Relaxed structures from a DFT study of O on N's site next to Zn on Al's site in AlN (P63mc)

They can include metastable forms, forms that only their symmetry keeps from distorting, and reference structures, such as a clean host or a free molecule. Many lattices were held, and may come from another functional. Learned potentials proposed many of the starting structures, and made any amorphous part.

A supercell with the defect (79 Al, 79 N, 1 O and 1 Zn atoms, charge +1, net moment 1 μB), relaxed in HSE06:
160
Lattice="-12.4285 0 0 6.2142 -5.3817 9.9579 -1.5536 13.4542 0" pbc="T T T"
Al -12.448 1.761 0.007
Al -6.202 1.786 0
Al -3.108 1.789 0.001
Al -1.581 4.483 0.004
Al -12.441 7.204 0.005
Al -9.304 7.21 0.006
Al -6.211 7.177 -0.001
Al -3.108 7.178 0.002
Al -7.759 9.878 0.004
Al -4.663 9.863 0.006
Al -1.559 9.875 0.003
Al -9.314 12.549 0
Al -3.116 12.545 0.006
Al -6.21 12.556 0.005
N -10.874 -0.892 1.899
N -7.766 -0.895 1.901
N -4.659 -0.897 1.908
N -1.558 -0.903 1.909
N -9.32 1.805 1.873
N -6.214 1.793 1.9
N -3.11 1.794 1.905
N -0.007 1.782 1.905
N -7.78 4.478 1.873
N -4.67 4.486 1.898
N -1.568 4.487 1.902
N -9.315 7.188 1.903
N -6.219 7.172 1.898
N -3.11 7.176 1.902
N -0.008 7.187 1.903
N -10.875 9.869 1.9
N -7.764 9.873 1.906
N -4.663 9.864 1.908
N -1.557 9.871 1.904
N -10.886 4.491 2.05
Al -10.878 0.896 2.489
Al -7.761 0.893 2.487
Al -4.66 0.894 2.496
Al -1.564 0.887 2.494
Al -9.284 3.565 2.51
Al -6.211 3.585 2.487
Al -3.121 3.588 2.491
Al -0.058 3.559 2.499
Al -10.878 6.344 2.499
Al -7.77 6.283 2.489
Al -4.663 6.281 2.49
Al -1.559 6.283 2.492
Al -9.317 8.985 2.492
Al -6.215 8.968 2.491
Al -3.108 8.971 2.492
Al -0.004 8.984 2.492
Al -10.874 11.662 2.489
Al -7.764 11.664 2.496
Al -4.664 11.657 2.499
Al -1.554 11.663 2.491
N -9.319 -1.792 4.389
N -6.212 -1.79 4.402
N -3.109 -1.794 4.411
N 0.003 -1.791 4.393
N -7.772 0.902 4.386
N -4.663 0.896 4.401
N -1.553 0.897 4.395
N 1.558 0.901 4.386
N -9.325 3.589 4.392
N -6.221 3.591 4.385
N -3.111 3.59 4.389
N -0.003 3.587 4.392
N -7.769 6.275 4.385
N -4.662 6.279 4.39
N -1.554 6.28 4.39
N 1.553 6.281 4.392
N -9.322 8.97 4.39
N -6.215 8.967 4.394
N -3.106 8.969 4.394
N 0.001 8.972 4.391
Al -7.77 -0.895 4.979
Al -4.663 -0.895 4.991
Al -1.548 -0.896 4.975
Al 1.558 -0.897 4.977
Al -9.322 1.788 4.989
Al -6.218 1.797 4.979
Al -3.107 1.798 4.978
Al 0.002 1.789 4.981
Al -7.764 4.49 4.988
Al -4.664 4.486 4.98
Al -1.562 4.49 4.982
Al 1.548 4.488 4.984
Al -9.316 7.179 4.981
Al -6.214 7.172 4.978
Al -3.109 7.174 4.978
Al -0.007 7.181 4.982
Al -7.769 9.864 4.977
Al -4.661 9.857 4.975
Al -1.552 9.867 4.977
Al 1.554 9.868 4.98
N -6.215 -3.597 6.877
N -3.104 -3.595 6.889
N 0.004 -3.59 6.879
N 3.109 -3.588 6.88
N -7.767 -0.895 6.881
N -4.651 -0.902 6.922
N -1.548 -0.897 6.889
N 1.557 -0.894 6.877
N -6.215 1.795 6.88
N -3.1 1.8 6.876
N 0.003 1.794 6.879
N 3.109 1.795 6.883
N -7.771 4.484 6.881
N -4.662 4.483 6.879
N -1.55 4.485 6.878
N 1.554 4.483 6.878
N -9.323 7.171 6.878
N -6.215 7.171 6.88
N -3.105 7.171 6.878
N 0.003 7.174 6.879
Al -3.087 -1.806 7.403
Al -6.227 -1.81 7.465
Al 0.014 -1.799 7.46
Al 3.107 -1.795 7.468
Al -7.766 0.898 7.473
Al -4.654 0.919 7.465
Al -1.551 0.906 7.46
Al 1.556 0.897 7.47
Al -6.215 3.592 7.472
Al -3.104 3.596 7.469
Al 0.001 3.589 7.47
Al 3.106 3.589 7.475
Al -7.77 6.278 7.471
Al -4.66 6.277 7.468
Al -1.55 6.278 7.469
Al 1.553 6.276 7.472
Al -6.22 8.961 7.46
Al -3.095 8.959 7.461
Al 0.005 8.967 7.468
Al 3.103 8.963 7.47
O -2.97 -1.874 9.307
N -4.654 -4.471 9.365
N -1.544 -4.487 9.364
N 1.556 -4.488 9.369
N 4.649 -4.506 9.371
N -6.304 -1.866 9.363
N 0.002 -1.8 9.363
N 3.091 -1.798 9.368
N -1.562 0.886 9.365
N 1.552 0.896 9.369
N 4.663 0.896 9.374
N -4.644 1.015 9.363
N -6.221 3.608 9.369
N -3.095 3.611 9.369
N -0.001 3.585 9.371
N 3.106 3.589 9.373
N -7.769 6.286 9.371
N -4.659 6.286 9.368
N -1.547 6.284 9.369
N 1.55 6.27 9.371
Zn -4.767 -0.834 9.878
Al -3.091 -3.641 9.951
Al -1.504 -0.884 9.951
Al 1.554 -0.896 9.957
Al -4.659 4.491 9.957
Al -6.213 7.172 9.956
